1. CrSr₂Li₃N₄ [C2/c, no. 15]: r2SCAN meta-GGA calculated Eg 0.26 eV